transition-state theory on RPBE with PBEsol's prefactor gives a single Pd adatom at an A step (with a square microfacet) of Rh(111) (remark: the same calculation in r2SCAN+rVV10 missed its lab check on barriers; only a scale, as the barrier is under 3 kT) an on-terrace surface-diffusion hopping rate per path at 250 °C of 1.4e+11 s⁻¹ and an on-terrace surface-diffusion hopping rate per path at 400 °C of 2.4e+11 s⁻¹.

transition-state theory on PBEsol predicts that a single Ni adatom at an A step (with a square microfacet) of Pd(111) (remark: the same calculation in r2SCAN+rVV10 missed its lab check on barriers) has an on-terrace surface-diffusion hopping rate per path at 25 °C of 1.2e+10 s⁻¹, an on-terrace surface-diffusion hopping rate per path at 100 °C of 3.6e+10 s⁻¹ and an on-terrace surface-diffusion hopping rate per path at 250 °C of 1.2e+11 s⁻¹.